Simulation summary

r2SCAN run on orthorhombic CuMnTiS4 (Imma, no. 74) finished: computed band gap = 0.0 eV
r2SCAN run on RbHgAs (P63/mmc), (11-24) surface finished: ionization potential = 3.7 eV